Computed values

Formula & Symmetry & Method & Average electron effective mass [m_e] \\
\hline
Ba2(CN2)ICl & Cm & r2SCAN+rVV10 & 0.51 \\
Cs3AgCr2O8 & P-3m1 & r2SCAN meta-GGA & 7.20 \\
Cs2KMoCl6 & Fm-3m & r2SCAN+U+rVV10 & 1.40 \\
CsRbGeO2Se & C2/m & r2SCAN+rVV10 & 0.41 \\
ordered K2.5Li0.5As & P63/mmc & r2SCAN+rVV10 & 0.19 \\
strontium tetrafluoroborate & C2/m & r2SCAN meta-GGA & 0.76 \\
Li3MnRuO6 & C2 & r2SCAN+U & 8.20 \\
Fe2OCl2 & Fddd & r2SCAN+U & 1.90 \\
MnCrTi3(PO4)6 & P1 & r2SCAN+U & 14.00 \\
LaAcInN3 & P21/m & r2SCAN meta-GGA & 0.96 \\
Ba7Hf(BO3)6 & R-3 & r2SCAN meta-GGA & 0.77 \\
Ba3HfZr2O9 & P-3m1 & r2SCAN meta-GGA & 0.56 \\
PdSi3P2 & P1 & r2SCAN meta-GGA & 0.21 \\
C15H13N5O & P-1 & r2SCAN+rVV10 & 12.00 \\
Cu2NiO3 & Pmmn & r2SCAN+U & 3.30 \\
Na2LiTlCl6 & R3 & r2SCAN+rVV10 & 1.70 \\
Zn3Fe9(PO4)8 & P-1 & r2SCAN+U & 0.69 \\
K3Ga3As4 & Pnna & r2SCAN+rVV10 & 0.15 \\
gamma-zinc orthophosphate & P21/c & r2SCAN meta-GGA & 0.45 \\
La2(CN2)3 & R-3c & r2SCAN meta-GGA & 1.60 \\
Li3BiO(OH)4·2H2O & P-1 & r2SCAN+rVV10 & 1.70 \\
C10H14Cl4CoN4 & C2/c & r2SCAN+rVV10 & 25.00 \\
Rb4P21I & Cmcm & r2SCAN+rVV10 & 1.00 \\
Rb2MgPa2Te6 & C2/m & r2SCAN+rVV10 & 4.10 \\
DyTa7O19 & P-6c2 & r2SCAN meta-GGA & 3.00 \\
Mn3Cr3O8 & C2/m & r2SCAN+U & 2.00 \\
Hg3As2Br2 & P-1 & r2SCAN+rVV10 & 0.36 \\
KTlPb2Br6 & R3 & r2SCAN+rVV10 & 0.91 \\
BaAu2SnSe3S & P1 & r2SCAN+rVV10 & 0.40 \\
Li2Ba2UN4 & C2/m & r2SCAN meta-GGA & 3.20 \\
LiPm2FeO6 & R-3 & r2SCAN+U & 3.20 \\
Na3BaCa2BiSb2 & Amm2 & r2SCAN+rVV10 & 0.46 \\